Simulation summary

Crystal & Case & Method & Remark & Height above the adsorbate-free surface's top heavy atom [Å] \\
\hline
clean Pt(111) surface & C atom (bonded to O and 2 C, and to Pt of the surface; C-O 1.36 Å, C-C 1.49 to 1.53 Å, C-surface Pt 2.11 Å) of intact adsorbed hexafluoroacetylacetone (enol), adsorbed at a surface density of 0.94 × 10¹⁴ per cm² & r2SCAN+rVV10 & - & 2.0 \\
hydroxylated m-HfO2(-111) with terminal and bridging OH coverages of 2.3 and 2.3 nm⁻² & Hf atom (in C9H16HfN2; bonded to 2 N and 6 C, and to 2 O of the surface) of the adsorbed product of the step O-Hf(C5H5)(NMe2)2* + O → O-Hf(C5H5)(NMe2)(NMeCH2)* + OH (earlier: HfCp(NMe2)3 binds at O-H and loses NMe2 as HNMe2), adsorbed at a surface density of 0.76 × 10¹⁴ per cm² & r2SCAN+rVV10 & the product may have lower forms & 1.0 \\
bare Cu(111) & N atom (bonded to 2 C and Ti; N-C 1.45 to 1.46 Å, N-Ti 1.91 Å) of intact adsorbed Ti(NMe2)4, coverage 0.67 per nm² & r2SCAN+rVV10 & - & 2.9 \\
Mo(110)-(2×1)-O (θ = 1/2, 3-fold hollow sites) & C atom (bonded to H, 2 C and Ru; one of 4 alike) of intact adsorbed tricarbonyl(1,3-cyclohexadiene)ruthenium, adsorbed at a surface density of 0.89 × 10¹⁴ per cm² & r2SCAN+rVV10 & a bond of the surface opens & 3.4 \\
NH2/NH-terminated β-Si3N4(0001) with 6.0 NH2 nm⁻² and 6.0 NH nm⁻² & Cl atom (in Cl5H5HfN3Si2; bonded to Si; Cl-Si 2.35 Å) of the adsorbed product of the step Hf-N-H* + Si2Cl6 → Hf-N-Si(SiCl3)Cl2* + HCl (earlier: HfCl4 binds at N-H and loses Cl as HCl, then NH3 replaces the grafted group's Cl with NH2, releasing HCl (three times); SiCl3 = trichlorosilyl), adsorbed at a surface density of 0.67 × 10¹⁴ per cm² & r2SCAN+rVV10 & the product may have lower forms & 3.6 \\
α-cristobalite SiO2(101) with 4.9 single silanols per nm² & N atom (in C6H16HfN2O; bonded to 2 C and Hf; N-C 1.44 to 1.45 Å, N-Hf 2.16 Å) of the adsorbed product of the step O-Hf(NEtMe)3* + O → O-HfO(NEtMe)2* + NEtMe (earlier: Hf(NEtMe)4 binds at O-H and loses NEtMe as HNEtMe), coverage 0.61 per nm² & r2SCAN+rVV10 & the product may have lower forms & 1.9 \\
hydroxylated wurtzite ZnO(0001), with 5.6 bridging OH per nm² & Cl atom (in Cl4Ta; bonded to Ta; Cl-Ta 2.33 Å; one of 2 alike) of reacted TaCl5 (split into Cl4Ta (on O and Zn) and Cl (on Zn)), coverage 0.92 per nm² & r2SCAN+rVV10 & the slab has an unscreened polarization field; other products may be lower & 3.5 \\
bare anatase-phase TiO2 (101) substrate & F atom (bonded to Ti of the surface; F-surface Ti 1.75 Å) of reacted XeF2 (split into Xe (with no bond to the surface) and 2 × F (on Ti)), adsorbed at a surface density of 0.86 × 10¹⁴ per cm² & r2SCAN+rVV10 & other products may be lower & 1.4 \\
bare, unpassivated (001) surface of the C54 polymorph of TiSi2 & C atom (in C6MoO5; bonded to O and Mo; C-O 1.15 Å, C-Mo 2.05 Å; one of 4 alike) of reacted Mo(CO)6 (split into C6MoO5 (on Si and Ti) and O (on Si and Ti)), adsorbed at a surface density of 0.64 × 10¹⁴ per cm² & r2SCAN+rVV10 & the thin slab distorts; the surface is metastable, as it has a lower form; other products may be lower & 3.0 \\
clean Ta(110) surface & C atom (in C4O4W; bonded to O and W, and to 3 Ta of the surface; C-O 1.43 Å, C-W 2.15 Å, C-surface Ta 2.21 to 2.45 Å) of the adsorbed product of the step W(CO)5* → W(CO)4* + CO* (earlier: W(CO)6 dissociates at its bond to CO), adsorbed at a surface density of 0.81 × 10¹⁴ per cm² & r2SCAN+rVV10 & the product may have lower forms & 1.5 \\